{"compound": "OH-terminated α-cristobalite SiO2(101), 4.9 single SiOH/nm²", "system": "reaction O-MoCl4* + H2O2 → O-MoCl3(OOH)* + HCl (co-reactant's ligand exchange; following O-H* + MoCl5 → O-MoCl4* + HCl; the grafted Mo is bonded to one O of the surface), A = 1.63 nm² per surface cell", "method": "transition-state theory on HSE06-D3(BJ)//r2SCAN+rVV10", "remark": "r2SCAN+rVV10 missed its lab check on barriers; a lower path may exist; the products lie above the transition state; the saddle may be that of another motion", "log10 of the rate coefficient in s⁻¹ for crossing the barrier out of the adsorbed state at 300 °C": 6.3, "log10 of the rate coefficient in s⁻¹ for crossing the barrier out of the adsorbed state at 400 °C": 7.4}
{"compound": "β-Si3N4 (0001) slab with 6.0 surface NH2 and 6.0 surface NH per square nanometer", "system": "etch step (*N)2(*NH)SiF + HF(g) + HF(g) → (*N)2SiF2···*NH2 + HF(g) (HF adding across the Si-N back bond (to *NH), with a second HF as the proton's relay), surface area of 1.50 nm² per cell", "method": "transition-state theory on rev-vdW-DF2//r2SCAN+rVV10", "remark": "r2SCAN+rVV10 missed its lab check on barriers; a higher saddle may lie on the way; the products lie above the transition state", "log10 of the unimolecular rate constant in s⁻¹ at 25 °C, adsorbed state to transition state": -7.0, "log10 of the unimolecular rate constant in s⁻¹ at 250 °C, adsorbed state to transition state": 1.2, "log10 of the unimolecular rate constant in s⁻¹ at 600 °C, adsorbed state to transition state": 5.6}
{"compound": "2×1-reconstructed clean Ge(001)", "system": "reaction H2Se(g) → SeH* + H* (dissociative adsorption) at the two atoms of one dimer (bare Ge and bare Ge), A = 2.56 nm² per surface cell", "method": "transition-state theory on r2SCAN+rVV10", "remark": "this method missed its lab check on barriers", "log10 of the rate coefficient in s⁻¹ for crossing the barrier out of the adsorbed state at 300 °C": 11.1, "log10 of the rate coefficient in s⁻¹ for crossing the barrier out of the adsorbed state at 400 °C": 11.3, "log10 of the rate coefficient in s⁻¹ for crossing the barrier out of the adsorbed state at 500 °C": 11.4}